DFT results

r²SCAN run on Zr4N3 (#2), Ti_Zr (5-fold site), 1 in 16 finished: substitution energy = 0.36 eV
rev-vdW-DF2 run on Sc4GeCBi (P21/m), Au substituting for Bi, 1 in 4 (remark: doubtful: it includes the strain energy of another functional's geometry) finished: substitution energy = -0.13 eV
MS-B86bl run on antiperovskite Sc3InN, W_In, 1 in 8 (remark: doubtful: it includes the strain energy of another functional's geometry) finished: substitution energy = 3.01 eV
PBEsol run on NiAs-type titanium(II) sulfide, Zr_Ti, 1 in 18 finished: substitution energy = 0.02 eV
HSE06 run on Ge3Sb2SeTe5 (#1), Al_Ge (site 2 of 3), 1 in 9 (remark: doubtful: it includes the strain energy of another functional's geometry) finished: substitution energy = -0.46 eV
PBEsol run on NbVNi (Amm2), Zr substituting for V (site 1 of 3), 1 in 12 finished: substitution energy = 1.44 eV
LDA run on Ba4Mg3Ag (P4/mmm), In substituting for Mg (14-fold site), 1 in 12 (remark: doubtful: it includes the strain energy of another functional's geometry) finished: substitution energy = -0.97 eV
PBEsol run on Ba3UAgS6 (#167), Cd_Ag, 1 in 4 finished: substitution energy = -0.06 eV
vdW-DF-C09 run on mercuric sulfide (HgS) (#136), In_Hg, 1 in 16 (remark: doubtful) finished: substitution energy = -0.41 eV
r²SCAN run on calcium monoaluminate (CaAl2O4) (#11), Ni_Ca, 1 in 4 finished: substitution energy = 5.88 eV
SevenNet-0 (machine-learned potential) run on Mg3Cd3S4Te2 (P3m1), Sb substituting for Te (next to 3 Cd and 1 Mg), 1 in 8 finished: substitution energy = 1.02 eV
LDA run on 2H-SnS2 (P-3m1), Te substituting for S, 1 in 18 (remark: doubtful: it includes the strain energy of another functional's geometry) finished: substitution energy = 0.94 eV
r2SCAN+SOC run on distrontium copper trioxide (Sr2CuO3) (#71), Si_Cu, 1 in 5 (remark: doubtful: it includes the strain energy of another functional's geometry) finished: substitution energy = -2.63 eV
PBEsol run on W2Rh9Ga (#123), Zr_W, 1 in 8 finished: substitution energy = -1.54 eV
MS1 run on Heusler MgNi2In (Fm-3m), Sn substituting for Mg, 1 in 8 (remark: doubtful: it includes the strain energy of another functional's geometry) finished: substitution energy = 0.06 eV
SOGGA run on InAl6P4As3 (#160), Ge_P (site 3 of 4), 1 in 12 (remark: doubtful: it includes the strain energy of another functional's geometry) finished: substitution energy = 1.87 eV
r2SCAN+D3(BJ) run on HfTiS2Se2 (#156), N_S (site 2 of 4), 1 in 12 (remark: doubtful) finished: substitution energy = 1.24 eV
PBEsol run on Ag3PSe4 (#31), Bi_P, 1 in 4 finished: substitution energy = 0.59 eV
r2SCAN+rVV10 run on zircon lutetium vanadate, Ta_Lu, 1 in 6 (remark: doubtful: it includes the strain energy of another functional's geometry) finished: substitution energy = 4.37 eV
MACE-MPA-0 (machine-learned potential) run on La2Te5 (#11), Cl_Te (site 5 of 5), 1 in 20 (remark: doubtful: it includes the strain energy of another functional's geometry) finished: substitution energy = -0.50 eV
r2SCAN+SOC run on Ba3La4O9 (R3), Y substituting for La (site 4 of 4), 1 in 8 (remark: doubtful: it includes the strain energy of another functional's geometry) finished: substitution energy = -0.91 eV
SevenNet-l3i5 (machine-learned potential) run on zeta-Cu10Sn3 (#176), Ag_Cu (site 2 of 4), 1 in 20 finished: substitution energy = 0.28 eV
PET-OMat-S (machine-learned potential) run on TiIrRhIn (I-4m2), Nb substituting for Ti, 1 in 8 finished: substitution energy = 0.88 eV
LDA run on GaAlSb2 (#21), As_Sb, 1 in 16 (remark: doubtful: it includes the strain energy of another functional's geometry) finished: substitution energy = -0.13 eV